First-principles data

According to rev-vdW-DF2, SiHI$_{3}$* dissociation to SiHI$_{2}$* + I* over the Ru/Si-terminated CsCl-type RuSi(110) slab (remark: it probably has a faster way to split; DFT didn't follow the whole path) has an I-Si separation at the saddle point for the dissociating bond of 2.53 Å, a ν$_{imag}$ of the transition state (magnitude, slab frozen) of 18 1/cm, a q$_{Bader}$(ads) at the TS of 0.12 e and a ZPE correction to the forward barrier of -0.01 eV. At the rev-vdW-DF2 level, SiHI$_{2}$* -> SiHI* + I* on IrSi(011) with Si termination, in the b < a < c setting shows an I-Si separation at the saddle point for the dissociating bond of 2.78 Å, a ν$_{imag}$ of the transition state (magnitude, slab frozen) of 62 1/cm, a q$_{Bader}$(ads) at the TS of 0.29 e and a ZPE correction to the forward barrier of -0.01 eV. According to rev-vdW-DF2, SiH$_{2}$I$_{2}$* → SiH$_{2}$I* + I* on the Si-terminated (10$\bar{1}$1) surface of hexagonal MoSi$_{2}$ (remark: the surface itself rearranges) has an I-Si separation at the saddle point for the dissociating bond of 2.70 Å, a ν$_{imag}$ of the transition state (magnitude, slab frozen) of 84 1/cm, a q$_{Bader}$(ads) at the TS of -0.13 e and a ZPE correction to the forward barrier of -0.03 eV.